DFT results

Q: What does r²SCAN give for the neutral silicon vacancy (V<sub>Si</sub>) in rhombohedral Ti<sub>5</sub>Si (R32, No. 155) (24-atom cell)?
A: The DOS near E<sub>F</sub> (about ±0.4 eV) is 1.002 states/eV per atom.

Task: estimate the HSE06 result for an iridium-on-osmium substitution (Ir<sub>Os</sub>) in hexagonal UOs<sub>3</sub>B<sub>2</sub> (P6/mmm, No. 191) (11.1% Ir).
Answer: DOS near E<sub>F</sub> (about ±0.4 eV) 0.312 states/eV per atom, near-E<sub>F</sub> spin polarization 24.17 %, net μ<sub>spin</sub> per cell 3.763 Bohr magnetons and highest spin moment of any atom 1.780 Bohr magnetons